Calculated properties

| crystal | symmetry | system | functional | remark | result |
|---|---|---|---|---|---|
| m-hafnium dioxide | - | defect pair of interstitial H and Ba at the Hf position, charge 0, spin 1/2, about C1 symmetry, nucleus: Hf with 8 O at 2.04 to 2.88 Å, 2.15 Å from the atom with the most spin | r2SCAN on HSE06 geometries | this charge is never the stable one | Voronoi spin population of the atom -0.007 electrons |
| 4H-silicon carbide | - | defect pair of Si on the C site and F at the C position, 4H polytype, charge 0, spin 1/2, on the quasi-cubic site of C and the quasi-cubic site of C, about C1 symmetry, nucleus: Si with 4 C at 1.85 to 1.90 Å, 2.97 Å from the atom with the most spin | HSE | - | Voronoi spin population of the atom 0.016 electrons; local s-channel spin population (PAW-sphere projection) 0.003 electrons; l = 1 component of the spin population in the atom's PAW sphere 0.002 electrons; d-orbital spin population in the atom's PAW sphere 0.004 electrons |
| hafnon (hafnium orthosilicate) | - | defect pair of interstitial H and La at the Hf position, charge +1, spin 1/2, about C1 symmetry, nucleus: Si with 4 O at 1.61 to 1.66 Å, 2.83 Å from the atom with the most spin | DD-PBE0 on HSE06 geometries | the defect's images may have set the spin's place | Voronoi spin population of the atom -0.004 electrons |
| diamond-cubic Ge | Fd-3m | vanadium (V, which isn't a vacancy) on Ge's site, at the measured lattice, charge -1, spin 1, about Td symmetry, nucleus: Ge with 3 Ge at 2.44 Å and 1 V at 2.47 Å, 2.47 Å from the atom with the most spin, mean of 4 alike | PBEsol on HSE06 geometries | - | Voronoi spin population of the atom -0.008 electrons |
| baddeleyite (zirconium oxide) | - | defect pair of Y at the Zr position and C at the O position, charge 0, spin 1/2, on the O site with 3 Zr at a mean 2.09 Å, about C1 symmetry, nucleus: O with 3 Zr at 2.04 to 2.15 Å, 2.74 Å from the atom with the most spin | r2SCAN on HSE06 geometries | - | Voronoi spin population of the atom 0.032 electrons |
| A-type lanthanum(III) oxide | - | defect pair of Si at the La position and N at the O position, charge -1, spin 1/2, on the O site with 4 La at a mean 2.39 Å, about C1 symmetry, nucleus: La with 7 O at 2.33 to 2.85 Å, 3.76 Å from the atom with the most spin | PBEsol on HSE06 geometries | this charge is never the stable one; the cell is far too small for this state | Voronoi spin population of the atom 0.110 electrons |
| Si₂N₂O (disilicon dinitride oxide) | Cmc2₁ | Cr at the Si position, charge +1, spin 1/2, about C1 symmetry, nucleus: Si with 1 O at 1.61 Å and 3 N at 1.70 to 1.77 Å, 3.0 Å from the atom with the most spin | HSE | - | Voronoi spin population of the atom 0.007 electrons; local s-channel spin population (PAW-sphere projection) 0.003 electrons; l = 1 component of the spin population in the atom's PAW sphere 0.006 electrons |
| C (carbon) | Fd3̄m | substitutional Re, charge +1, spin 1, about Td symmetry, nucleus: C with 4 C at 1.52 to 1.54 Å, 5.06 Å from the atom with the most spin, mean of 12 alike | r2SCAN on HSE06 geometries | - | Voronoi spin population of the atom 0.002 electrons |
| Si (silicon) | - | defect pair of interstitial Cr and substitutional In, charge +1, spin 2, about Cs symmetry, nucleus: In with 4 Si at 2.45 to 2.68 Å and 1 Cr at 2.61 Å, part of the defect, 2.61 Å from the atom with the most spin | PBEsol on HSE06 geometries | - | Voronoi spin population of the atom 0.011 electrons |
| AlN (aluminum nitride) | - | Zr at the Al position, charge -1, spin 1, about C3v symmetry, nucleus: Zr with 5 N at 2.14 to 2.66 Å, part of the defect and with the most spin | PBEsol on HSE06 geometries | - | Voronoi spin population of the atom 0.956 electrons |
| InP (indium(III) phosphide) | - | Mn at the In position, charge -1, spin 5/2, about Td symmetry, nucleus: P with 4 In at 2.55 to 2.57 Å, 4.89 Å from the atom with the most spin, mean of 12 alike | r2SCAN on HSE06 geometries | - | Voronoi spin population of the atom 0.001 electrons |
| rutile stannic oxide | P4₂/mnm | defect pair of Zn at the Sn position and F at the O position, charge 0, spin 1/2, about Cs symmetry, nucleus: Sn with 6 O at 2.03 to 2.09 Å, 4.8 Å from the atom with the most spin, mean of 2 alike | DD-PBE0 on HSE06 geometries | - | Voronoi spin population of the atom 0.000 electrons |
| zinc-blende GaAs | F-43m | Si on As's site next to Zn on Ga's site, charge -1, spin 1/2, about C3v symmetry, nucleus: Ga with 1 Si at 2.38 Å and 3 As at 2.46 to 2.49 Å, 2.38 Å from the atom with the most spin, mean of 3 alike | HSE | - | Voronoi spin population of the atom 0.014 electrons; local s-channel spin population (PAW-sphere projection) -0.001 electrons; l = 1 component of the spin population in the atom's PAW sphere 0.003 electrons; d-orbital spin population in the atom's PAW sphere 0.008 electrons |
| alpha-quartz silicon dioxide | - | defect pair of Ga at the Si position and Ga at the Si position, charge -1, spin 1/2, about C1 symmetry, nucleus: Si with 4 O at 1.58 to 1.63 Å, 3.62 Å from the atom with the most spin | r2SCAN on HSE06 geometries | - | Voronoi spin population of the atom 0.000 electrons |
| α-aluminium oxide | R3̄c | defect pair of Ca at the Al position and C at the Al position, charge -1, spin 1/2, about C1 symmetry, nucleus: Al with 6 O at 1.83 to 1.97 Å, 2.7 Å from the atom with the most spin | DD-PBE0 on HSE06 geometries | - | Voronoi spin population of the atom 0.009 electrons |
| anatase TiO2 | I41/amd | N on O's site next to N on O's site, charge -1, spin 1/2, about C1 symmetry, nucleus: Ti with 5 O at 1.92 to 2.00 Å and 1 N at 1.97 Å, 1.97 Å from the atom with the most spin | r2SCAN on HSE06 geometries | this charge is never the stable one | Voronoi spin population of the atom -0.017 electrons |
| ordered Hf₀.₅Zr₀.₅O₂ | Pc | defect pair of Si at the Hf position and Mg at the Hf position, polar orthorhombic phase, Hf and Zr in alternate (001) planes, charge -1, spin 1/2, about C1 symmetry, nucleus: Hf with 7 O at 2.08 to 2.22 Å, 3.51 Å from the atom with the most spin | r2SCAN on HSE06 geometries | this charge is never the stable one | Voronoi spin population of the atom -0.002 electrons |
| zinc-blende GaP | F-43m | As on Ga's site, charge -1, spin 1/2, about C3v symmetry, nucleus: P with 4 Ga at 2.36 to 2.37 Å, 3.68 Å from the atom with the most spin, mean of 3 alike | r2SCAN on HSE06 geometries | - | Voronoi spin population of the atom 0.006 electrons |
| zincblende Si₀.₅Ge₀.₅ | - | Cr at the Si position, an ordered alloy, charge 0, spin 1, about Td symmetry, nucleus: Si with 4 Ge at 2.40 Å, 5.53 Å from the atom with the most spin, mean of 6 alike | DD-PBE0 on HSE06 geometries | may be spin-contaminated | Voronoi spin population of the atom -0.001 electrons |
| β-silicon nitride | - | defect pair of P at the Si position and Hf at the Si position, charge 0, spin 1/2, about C1 symmetry, nucleus: P with 4 N at 1.57 to 1.67 Å, part of the defect, 3.07 Å from the atom with the most spin | r2SCAN on HSE06 geometries | this charge is never the stable one | Voronoi spin population of the atom 0.026 electrons |